Formula	System	Functional	Remark	Initial-state Ga 1s binding-energy shift (relative to its element's mean in the defect-free film) [eV]	Initial-state Ga 1s binding-energy shift (relative to the same atom without the defect) [eV]
amorphous-phase InGaZnO₄	Ga atom (bonded to 5 O; 2.41 Å from the defect) at interstitial H (charge +1; as a hydroxyl; nearest metals Ga at 2.4 Å, In at 2.5 Å, In at 2.7 Å, In at 2.9 Å and In at 3.0 Å)	DFT (r2SCAN)	not checked against measurements; a learned potential made the glass; without the cell's charged background, about 0.2 eV higher per unit of positive charge; with the core hole its sign may differ	0.32	0.20